First-principles data

Ir$_{5}$Zn$_{2}$GeB$_{2}$ in P4/mbm; r2SCAN; Ir 5d partial density of states at the Fermi level per eV per Ir atom 0.14; Zn 3d partial density of states at the Fermi level per eV per Zn atom 0.004; Ge 4s partial density of states at the Fermi level per eV per Ge atom 0.009; Ge 4p partial density of states at the Fermi level per eV per Ge atom 0.066; B 2p partial density of states at the Fermi level per eV per B atom 0.054
CaAgZn in C2/m; r2SCAN; Ca 3d partial density of states at the Fermi level per eV per Ca atom 0.57; Ag 4d partial density of states at the Fermi level per eV per Ag atom 0.033; Zn 3d partial density of states at the Fermi level per eV per Zn atom 0.005
Sr$_{4}$Ag$_{2}$In in R$\bar{3}$m; r2SCAN; Sr 4d partial density of states at the Fermi level per eV per Sr atom 0.58; Ag 4d partial density of states at the Fermi level per eV per Ag atom 0.038; In 5s partial density of states at the Fermi level per eV per In atom 0.020; In 5p partial density of states at the Fermi level per eV per In atom 1.19
Mo3CrB4 in Amm2; r2SCAN; Mo 4d partial density of states at the Fermi level per eV per Mo atom 0.73; Cr 3d partial density of states at the Fermi level per eV per Cr atom 1.11; B 2p partial density of states at the Fermi level per eV per B atom 0.092